{"compound": "YSiB2O5N", "space_group": "P-1", "method": "r2SCAN meta-GGA", "bulk modulus B [GPa]": 218}
{"compound": "orthorhombic KAg2NbSe4", "space_group": "Ama2, orthorhombic", "method": "HSEsol", "computed VBM–CBM gap [eV]": 2.23}
{"compound": "orthorhombic Hf3WN6", "space_group": "Cmc21, orthorhombic", "system": "no spin", "method": "r2SCAN meta-GGA", "volume per atom [Å^3/atom]": 12.2}
{"compound": "hexagonal ZrFeRu2B4", "space_group": "P-6m2, hexagonal", "method": "r2SCAN meta-GGA", "formation energy [eV/atom]": -0.31}
{"compound": "ZnSb2O6", "space_group": "P42/mnm", "method": "r2SCAN meta-GGA", "modulus of elasticity in shear [GPa]": 96, "modulus of elasticity in tension [GPa]": 249}
{"compound": "hexagonal HfMnZn2", "space_group": "P-6m2, hexagonal", "method": "r2SCAN meta-GGA", "computed VBM–CBM gap [eV]": 0.00}
{"compound": "triclinic LaCuSiTeS3", "space_group": "P-1, triclinic", "system": "no spin", "method": "r2SCAN+rVV10", "volume per atom [Å^3/atom]": 24.5}
{"compound": "triclinic Fe3Cr2O6", "space_group": "P-1, triclinic", "method": "r2SCAN+U", "formation energy [eV/atom]": -1.80}
{"compound": "triclinic IrSi2O6", "space_group": "P-1, triclinic", "method": "r2SCAN+rVV10", "bulk modulus B [GPa]": 79}
{"compound": "SrNiPd4", "space_group": "P-6m2", "system": "(21-31) surface", "method": "r2SCAN meta-GGA", "surface energy γ [J/m²]": 1.38}
{"compound": "TiCr3Al2", "space_group": "P-3m1", "method": "r2SCAN meta-GGA", "bulk modulus B [GPa]": 106}
{"compound": "Ga5Ge2", "space_group": "Pnma", "method": "r2SCAN meta-GGA", "formation energy [eV/atom]": 0.00}
{"compound": "rhombohedral NiHf2GeTe5", "space_group": "R3m, rhombohedral", "method": "r2SCAN+rVV10", "formation energy [eV/atom]": -0.68}
{"compound": "rhombohedral Pd7Pt6Cu19", "space_group": "R-3m, rhombohedral", "method": "r2SCAN meta-GGA", "formation energy [eV/atom]": -0.12}
{"compound": "tetragonal Hf2ZrO6", "space_group": "P42/mnm, tetragonal", "method": "HSE06 hybrid DFT", "magnetic moment [μB/atom]": 0.00}
{"compound": "monoclinic Fe6H", "space_group": "C2/m, monoclinic", "method": "r2SCAN meta-GGA", "volume per atom [Å^3/atom]": 10.4}
{"compound": "rhombohedral MgVO2", "space_group": "R-3m, rhombohedral", "system": "(10-14)-oriented surface", "method": "r2SCAN meta-GGA", "surface energy γ [J/m²]": 1.27}
{"compound": "trigonal Hg15Ni13O28", "space_group": "P-3, trigonal", "method": "r2SCAN meta-GGA", "bulk modulus B [GPa]": 126}
{"compound": "PtF2", "space_group": "P21/c", "method": "r2SCAN meta-GGA", "site magnetic moment (max.) [μB]": 1.24, "spontaneous magnetization [T]": 0.00, "energy of the lowest non-ferromagnetic order relative to the ferromagnetic state [meV per magnetic atom]": -148}
{"compound": "AuRuO2", "space_group": "Imm2", "method": "r2SCAN meta-GGA", "site magnetic moment (max.) [μB]": 0.81, "spontaneous magnetization [T]": 0.00, "absolute value of the spin polarization at EF [%]": 0.00, "energy of the lowest non-ferromagnetic order relative to the ferromagnetic state [meV per magnetic atom]": -20}
{"compound": "CrNbO4", "space_group": "I41md", "method": "r2SCAN+U", "spin polarisation of the current along its most favourable direction [%]": 0.00, "maximum altermagnetic spin splitting [eV]": 0.00, "mean altermagnetic spin-splitting energy ⟨ΔE⟩ [eV]": 0.000, "stabilization energy of the best altermagnetic state over the best non-altermagnetic state [meV per magnetic atom]": -11.5}
{"compound": "monoclinic Sr2RhO5", "space_group": "P21/c, monoclinic", "method": "HSE06 hybrid DFT", "computed VBM–CBM gap [eV]": 1.59}
{"compound": "MnFe2F8", "space_group": "Cmmm", "system": "transition: Néel", "method": "HSE06 fit to orders", "θCW (HSE06, fit to magnetic configurations) [K]": -434}
{"compound": "hexagonal GaTi3N2", "space_group": "P63/mmc, hexagonal", "method": "r2SCAN meta-GGA", "magnetic moment [μB/atom]": 0.00}
{"compound": "monoclinic silver niobium oxide", "space_group": "C2/m, monoclinic", "method": "G0W0@r2SCAN (with r2SCAN's spin-orbit coupling added)", "computed Eg^dir (G0W0+SOC) [eV]": 3.29, "computed Eg,dir − Eg (G0W0+SOC) [eV]": 0.02}
{"compound": "B2 FeCo", "space_group": "Pm-3m", "method": "the calculation of magnetocrystalline anisotropy (cubic symmetry alone, to second order)", "MCA constant K from self-consistent r2SCAN calculations [MJ/m³]": 0.00, "MAE per magnetic atom (r2SCAN, self-consistent) [meV]": 0.000, "anisotropy field μ0H_A (self-consistent r2SCAN) [T]": 0.0, "theoretical maximum BH product from self-consistent r2SCAN calculations [kJ/m³]": 0, "magnetic hardness parameter κ (self-consistent r2SCAN)": 0.00}
{"compound": "monoclinic Y2Be2[B2O6(OH)](OH)3", "space_group": "P21, monoclinic", "method": "the RPA on the volume (on r2SCAN's orbitals)", "equilibrium volume V0 within the random phase approximation (RPA) [Å^3/atom]": 8.07}
{"compound": "tetragonal ThFeSi", "space_group": "I41md, tetragonal", "method": "r2SCAN meta-GGA", "ρ_calc [g/cm³]": 8.62, "formation energy ΔEcp relative to the most competing phases [meV per atom]": 66, "atomisation energy per atom [eV/atom]": 5.54, "electronic DOS g(EF) [per eV per atom]": 0.58}
{"compound": "orthorhombic Mn3In2Ga2Al2Te12", "space_group": "Pmm2, orthorhombic", "method": "r2SCAN+rVV10", "modulus of elasticity in shear [GPa]": 15, "modulus of elasticity in tension [GPa]": 37}
{"compound": "orthorhombic Sr4CuO5", "space_group": "Pmmn, orthorhombic", "method": "r2SCAN meta-GGA", "magnetic moment [μB/atom]": 0.00}
{"compound": "cubic Ti2Co3CuAl2", "space_group": "Pn-3m, cubic", "system": "(110)-oriented surface", "method": "r2SCAN meta-GGA", "surface energy γ [J/m²]": 2.31}
{"compound": "hexagonal Ti2Fe3Al", "space_group": "P63/mmc, hexagonal", "system": "(0001)-oriented surface", "method": "r2SCAN meta-GGA", "work function φ [eV]": 3.87}